Computed values

Task: estimate the GGA-PBEsol result for Cu₄MnSe₄ (space group #121).
Answer: elastic constant C13 62.16 GPa, elastic constant C33 109.5 GPa, elastic constant C44 30.31 GPa, largest spin moment on one atom 3.221 μB, Poisson's ratio (Hill average) 0.339 and longitudinal speed of sound in a polycrystal 4.237 km/s

Q: What does GGA-PBEsol give for MoCoNi₂ (space group #139)?
A: The elastic constant C13 is 207.1 GPa, the elastic constant C33 is 382.8 GPa, the elastic constant C44 is 156.9 GPa, the Poisson's ratio (Hill average) is 0.310, the longitudinal speed of sound in a polycrystal is 6.536 km/s and the transverse speed of sound in a polycrystal is 3.432 km/s.

Q: What does GGA-PBEsol give for MgAgCu₂ (space group #119)?
A: The elastic constant C13 is 94.39 GPa, the elastic constant C33 is 133.3 GPa, the elastic constant C44 is 59.45 GPa and the Poisson's ratio (Hill average) is 0.368.

Task: estimate the GGA-PBEsol result for Y₃MnAl₃Si₂ (space group #189) (remark: not the ground state).
Answer: elastic constant C13 68.11 GPa, elastic constant C33 180.0 GPa, elastic constant C44 101.2 GPa, largest spin moment on one atom 2.133 μB, Poisson's ratio (Hill average) 0.197 and longitudinal speed of sound in a polycrystal 6.596 km/s

Task: estimate the GGA-PBEsol result for RhPdGa (space group #107).
Answer: elastic constant C13 175.1 GPa, elastic constant C33 259.4 GPa, elastic constant C44 97.15 GPa, Poisson's ratio (Hill average) 0.339, longitudinal speed of sound in a polycrystal 5.177 km/s and transverse speed of sound in a polycrystal 2.558 km/s

Q: What does B3LYP give for GaAl3P3Sb (space group R3m)?
A: The elastic constant C13 is 32.76 GPa, the elastic constant C33 is 151.7 GPa, the elastic constant C44 is 43.08 GPa, the Poisson's ratio (Hill average) is 0.228 and the Vickers hardness (empirical estimate) is 7.186 GPa.

Q: What does GGA-PBEsol give for Rb₂LiAlF₆ (space group #164)?
A: The elastic constant C13 is 1.89 GPa, the elastic constant C33 is 83.60 GPa, the elastic constant C44 is 1.78 GPa and the Poisson's ratio (Hill average) is 0.339.

Q: What does r2SCAN meta-GGA give for CrPd4 (space group I4/m) (remark: not the ground state)?
A: The elastic constant C13 is 153.2 GPa, the elastic constant C33 is 198.4 GPa, the elastic constant C44 is 64.93 GPa, the largest spin moment on one atom is 3.494 μB, the Poisson's ratio (Hill average) is 0.376 and the longitudinal speed of sound in a polycrystal is 4.638 km/s.